First-principles data

With PET-MAD-S 1.6 (machine-learned potential), we obtain for Ir4Ta4CaBa3 (space group No. 107) a G_VRH of 29.02 GPa, an E_VRH of 72.59 GPa, an elastic constant C11 of 147.0 GPa, an elastic constant C12 of 58.75 GPa, an elastic constant C13 of 18.64 GPa and an elastic constant C33 of 44.02 GPa. Calculations on CdAg2SiTe4 (space group No. 39) with PET-OMat-S (machine-learned potential) yield a G_VRH of 11.74 GPa, an E_VRH of 31.67 GPa, a highest phonon frequency at q = 0 for the cell used in the calculation of 332.4 1/cm, a relative energy vs. I-42m ordering of 58.00 meV atom⁻¹, a Poisson's ratio (Hill) of 0.349 and a vL (polycrystal) of 3.036 km s⁻¹.